Compound	Space group	Case	Functional	Remark	Result
beta-Si3N4	P63/m	B on Si's site next to B on Si's site	HSE06	the host may rearrange around B_Si–B_Si(0)	transition level above valence band (0/-1) 1.61 eV; transition level below conduction band (0/-1) 4.17 eV
monoclinic Al3 Co2 La3	C2/m	(001) surface plane, top layer half a layer of Al, then La	r²SCAN	-	work function 3.1 eV
orthorhombic Pd1 Se2 Tl2	Pbam	(110) surface plane, top layer Tl, then Se	r2SCAN+rVV10	-	work function 3.7 eV
trigonal Ba3 Hf2 O9 Ti1	P-3m1	(01-11) surface plane, top layer Hf2TiO6, then Ba3O3, from the bulk band edges	r²SCAN	-	electron affinity 3.1 eV
tetragonal Cu1 O1 Se1 Y1	P4/nmm	Mg_Cu	r2SCAN with HSE06 band edges	further charges may be stable	transition level above valence band (+1/-1) 2.19 eV; transition level below conduction band (+1/-1) 0.24 eV
Mg3BN3	P4/mmm	S on N's site, site 1c at 0.5 0.5 0, in the growth that favours it most	r2SCAN with HSE06 band edges	further charges may be stable	formation energy with Fermi level at valence band top (charge +1) 0.21 eV
rhombohedral yttrium oxide fluoride (YOF)	R-3m	migration of the Ga_Y–V_Y pair, rhombohedral, -3 charge state	HSE06	-	migration barrier (within the (0 0 1) plane) 3.06 eV; top of the highest hop in which the guest moves 2.51 eV
monoclinic disodium carbonate	-	(001) surface plane, top layer half a layer of Na, then 2 O	r²SCAN	-	surface energy 0.4 J/m2
monoclinic Cu2 O4 Y1	C2/c	(111) surface plane, top layer Cu, then O, from the bulk band edges	HSE06	-	ionization energy 6.0 eV
orthorhombic As1 Er1 Pd1	Pnma	dilute Si dopant	r²SCAN	it replaces As; with a chemical potential of -0.84 eV for the replaced atom	heat of solution from its element -0.07 eV
Co2ZnGa	I4/mmm	(001) surface, ending in 2 Co over ZnGa	r²SCAN	-	work function 4.6 eV
tetragonal Co1 P1 Sr1	P4/nmm	-	r2SCAN+rVV10	-	calculated layer band gap 0.00 eV
tetragonal germanium disulphide (GeS2)	P42/nmc	As_Ge	r2SCAN+rVV10 with HSE06 band edges	-	transition level above valence band (+1/0) 1.10 eV; transition level below conduction band (+1/0) 1.16 eV; transition level above valence band (0/-1) 1.33 eV; transition level below conduction band (0/-1) 0.94 eV
Ni3Pt0.5Al0.5	Pm-3m	random mixed crystal	r²SCAN	-	formation energy -0.2 eV/atom
Gd0.5Y0.5NbO4	C2/c	random mixed crystal	r²SCAN	-	volume 13 Å³/atom
cubic K3 N11 P6	P4132	S_N, 12d (0.12, 0.2, 0.45), μi fixed by the compound's decomposition products	r2SCAN with HSE06 band edges	-	formation energy with Fermi level at valence band top (charge +1) -0.16 eV; formation energy with Fermi level at valence band top (charge 0) 3.51 eV; formation energy with Fermi level at valence band top (charge -1) 6.83 eV; formation energy with Fermi level at valence band top (charge -2) 11.40 eV; formation energy with Fermi level at valence band top (charge -3) 15.62 eV
Zr0.625Sn0.375O2	Pbcn	random alloy	HSE06	-	calculated band gap with spin-orbit coupling 5.05 eV
orthorhombic Ba2 In5 P5	Pnma	(102) surface plane, top layer 2 In, then 2 P, from the bulk band edges	HSE06	-	electron affinity 2.8 eV
tetragonal Cu1 Ga1 O3 S1 Sr2	P4/nmm	(001) surface plane, top layer O, then Sr, from the bulk band edges	HSE06	-	ionization energy 3.4 eV
YAl7N8	Cm	Mn on Y's site, in the growth that favours it most	r2SCAN with HSE06 band edges	Its formation energy is below zero at every Fermi level, so either the crystal takes up this defect in bulk, or a competing phase that would limit it isn't listed	formation energy with Fermi level at valence band top (charge +2) -4.23 eV; formation energy with Fermi level at valence band top (charge +1) -2.96 eV; formation energy with Fermi level at valence band top (charge -1) 1.52 eV
Y3ScO6	Ia-3	(201) surface, ending in Y over YO2	r²SCAN	-	filled surface states above valence top 1.08 eV; empty surface states below conduction bottom 0.92 eV; tensile surface stress averaged over directions -0.4 N/m
tetragonal Ba1 La2 O5 Pt1	P4/mbm	(110) surface plane, top layer half a layer of Ba2O2, then La, from the bulk band edges	r²SCAN	-	electron affinity -0.1 eV
rhombohedral Li7 O6 Ta1	R3	Li_i	r2SCAN with HSE06 band edges	further charges may be stable	emission width at 300 K (hole capture at charge 0) 0.78 eV
aluminium nitride (AlN)	-	V_Al-C_N	r²SCAN	C_N–v_Al(+5) can rearrange into a lower defect; C_N–v_Al(+5) may not be converged; C_N–v_Al can rearrange into a lower defect; C_N(+4) may not be converged; v_Al can rearrange into a lower defect	binding energy (positive if they attract) (C_N(+4) + v_Al(+1) → C_N–v_Al(+5)) 6.35 eV